compound; case; functional; remark; result
free-standing ZrO2 slab (parent phase: polar orthorhombic Pca21, orientation: (011), cation layers: 8); polar axis c, with 1 × (O added as a peroxide) on each face per 38 Å² cell, faces named by its polarization as cut; LDA on r2SCAN+rVV10 geometries; "not checked against measurements; the film left that phase as it relaxed, and what it became depends on the search; the bare film is only metastable"; E_ads per O bound as peroxide (vs. bare film + O2, negative if favorable) -1.136 eV
substrate-free Hf0.5Zr0.5O2 film 6 cation layers thick, cut parallel to the (110) plane of the tetragonal P42/nmc crystal; top and bottom each with 2 NH instead of O per 26 Å² cell, alternating atomic layers of Hf and Zr, (hkl) in the 3.6 × 3.6 × 5.2 Å setting; HSE06 on r2SCAN+rVV10 geometries; "not checked against measurements; the bare film is only metastable; it may have no barrier to the lower form; only metastable"; ΔE per O → NH substitution vs. the bare slab (NH3 in, H2O out, negative if favorable) 0.799 eV
free-standing HfO2 slab (parent phase: polar orthorhombic Pca21, orientation: (011), cation layers: 12); c as the polar axis, 1×2 slab, 1 O²⁻ removed from the negative side and placed on the positive side in each 74 Å² cell; PBEsol on r2SCAN+rVV10 geometries; "not checked against measurements; the bare film is only metastable"; E(film with charges on its faces) − E(bare film), per charge pair -2.808 eV